DFT results

When the reaction Hf* + TiF4(g) → [1 Ti in Hf's place]* + HfF4(g) at a top Hf atom (originally bonded to 5 O) on clean amorphous HfO$_2$ surface (1.19 nm² slab cell) is calculated with r2SCAN+rVV10 (remark: not checked against measurements; one patch of a glass that a learned potential made), the calculated reaction energy of the conversion reaction is 0.55 eV.